First-principles data

## nitrogen vacancy near the Si2N2O/Si(001) interface, site with 3 bonded Si neighbours, 0.2 Å into Si from interface 1
DFT-HSE06 results
remark: one site in one model; this method missed its lab check; includes rebonding
vertical (Franck–Condon) transition level from charge state 0 to -1, above E_V of Si: 1.24 eV
Franck-Condon shift in the final state of the 0 → -1 charge transition: 0.48 eV
vertical (Franck–Condon) transition level from charge state -1 to 0, above E_V of Si: 0.28 eV
Franck-Condon shift in the final state of the -1 → 0 charge transition: 0.48 eV
configuration coordinate displacement ΔQ for the 0/-1 transition: 3.5 amu^½ Å

## H_i in the interfacial region of SiO2 on Si(001), Δz = 0.5 Å into Si from interface 1, 1 O bonded in the +1 state, 1 Si in the -1 state
DFT-HSE06 results
remark: one site in one model; its depth differs with its charge; this method missed its lab check; includes rebonding
vertical (Franck–Condon) transition level from charge state 0 to -1, above E_V of Si: 1.29 eV
Franck-Condon shift in the final state of the 0 → -1 charge transition: 0.45 eV
configuration coordinate displacement ΔQ for the 0/-1 transition: 7.0 amu^½ Å